At the r2SCAN ΔSCF on r2SCAN+rVV10 geometries level, a surface Ta atom (bonded to 5 N, and to C of the adsorbate; 0.6 Å below the adsorbate-free surface's top heavy atom; one of 3 alike) beside intact adsorbed aniline on clean, distorted cubic TaN(100) surface (at a coverage of 0.65/nm²) (remark: its lab check passed, but had no case like this; the thin slab distorts; the surface is metastable, as it has a lower form; the slab is probably too thin, so it may be 0.4 eV off; its calibration, in a metal, may not carry over) shows a core-level Ta 4f7/2 binding energy (from the Fermi level, calibrated to one measured line) of 23.90 eV.

According to PBEsol ΔSCF on r2SCAN+rVV10 geometries, a Ta atom (in Cl3H3HfO4Ta; bonded to 4 O, and to O of the surface) of the adsorbed product of the step Ta-O-H* + HfCl4 → Ta-O-HfCl3* + HCl (earlier: TaCl5 binds at O-H and loses Cl as HCl, then H2O replaces the grafted group's Cl with OH, releasing HCl (four times)) on α-cristobalite SiO2(101) with 4.9 single silanols per nm² (coverage 0.61 per nm²) (remark: its lab check passed, but had no case like this; its calibration, in a metal, may not carry over; the product may have lower forms; less sure for a transition metal in a compound) has a core-level Ta 4f7/2 binding energy (from the vacuum level of the adsorbate-free surface, calibrated to one measured line) of 32.06 eV.

At the r2SCAN ΔSCF on r2SCAN+rVV10 geometries level, a surface Ta atom (bonded to 10 Ta, and to O of the adsorbate; level with the adsorbate-free surface's top heavy atom; one of 2 alike) beside reacted H2O (split into OH (on Ta) and H (on Ta)) on clean Ta(110) surface (at a coverage of 0.81/nm²) (remark: other products may be lower) shows a core-level Ta 4f7/2 binding energy (from the Fermi level, calibrated to one measured line) of 22.06 eV, a core-level Ta 4f7/2 binding-energy shift (relative to the substrate's own line) of 0.50 eV, an initial-state part of the Ta 4f7/2 shift (relative to the substrate's own line) of 0.61 eV and a final-state (screening) part of the Ta 4f7/2 shift (relative to the substrate's own line) of -0.11 eV.

At the r2SCAN ΔSCF on r2SCAN+rVV10 geometries level, a Ta atom (in Cl4Ta; bonded to 4 Cl, and to 2 O of the surface) of reacted TaCl5 (split into Cl4Ta (on Mo and O) and Cl (on Mo)) on Mo(110) surface with a 1/2 ML (2×1) oxygen overlayer in threefold sites (at a coverage of 0.89/nm²) (remark: its lab check passed, but had no case like this; its calibration, in a metal, may not carry over; other products may be lower; less sure for a transition metal in a compound) shows a core-level Ta 4f7/2 binding energy (from the Fermi level, calibrated to one measured line) of 25.20 eV.

At the r2SCAN ΔSCF on r2SCAN+rVV10 geometries level, a Ta atom (bonded to 5 Cl, and to O of the surface) of intact adsorbed TaCl5 on amorphous Al2O3 with 7.2 OH per nm² (coverage 0.90 per nm²) (remark: its lab check passed, but had no case like this; one small patch, and a learned potential made the glass; the surface is metastable, as it has a lower form; its calibration, in a metal, may not carry over; a bond of the surface opens; less sure for a transition metal in a compound) shows a core-level Ta 4f7/2 binding energy (from the vacuum level of the adsorbate-free surface, calibrated to one measured line) of 31.25 eV.

At the PBEsol ΔSCF on r2SCAN+rVV10 geometries level, a Ta atom (in C8H24N4Ta; bonded to 4 N, and to 3 Ru of the surface) of the adsorbed product of the step Ta(NMe2)5 → Ta(NMe2)4* + NMe2* on clean Ru(0001) surface (at a coverage of 0.99/nm²) (remark: its lab check passed, but had no case like this; its calibration, in a metal, may not carry over; the product may have lower forms; less sure for a transition metal in a compound) shows a core-level Ta 4f7/2 binding energy (from the Fermi level, calibrated to one measured line) of 23.66 eV.

At the PBEsol ΔSCF on r2SCAN+rVV10 geometries level, a Ta atom (bonded to 5 N, and to O of the surface) of intact adsorbed Ta(NMe2)5 on bare amorphous InGaZnO4 (coverage 0.86 per nm²) (remark: its lab check passed, but had no case like this; one small patch, and a learned potential made the glass; partly dissociated, with a bond stretched by over 18%; its calibration, in a metal, may not carry over; at best metastable, as a reacted form is lower; a bond of the surface opens; less sure for a transition metal in a compound) shows a core-level Ta 4f7/2 binding energy (from the vacuum level of the adsorbate-free surface, calibrated to one measured line) of 30.11 eV.

According to r2SCAN ΔSCF on r2SCAN+rVV10 geometries, a surface Ta atom (bonded to 5 C; 0.2 Å below the surface's top heavy atom; one of 13 alike) of clean TaC(100) (remark: its lab check passed, but had no case like this; its calibration, in a metal, may not carry over) has a core-level Ta 4f7/2 binding energy (from the Fermi level, calibrated to one measured line) of 23.53 eV.

At the HSE06 ΔSCF on r2SCAN+rVV10 geometries level, a Ta atom (in Cl4Ta; bonded to 4 Cl, and to Si of the surface) of reacted TaCl5 (split into Cl4Ta (on Si) and Cl (on Si)) on pristine p(2×2)-reconstructed Si(100) with buckled dimers (at a coverage of 0.85/nm²) (remark: its lab check passed, but had no case like this; its calibration, in a metal, may not carry over; other products may be lower; less sure, as electrons probably drifted into a level that the hole pulls down; less sure for a transition metal in a compound) shows a core-level Ta 4f7/2 binding energy (from the vacuum level of the adsorbate-free surface, calibrated to one measured line) of 30.23 eV.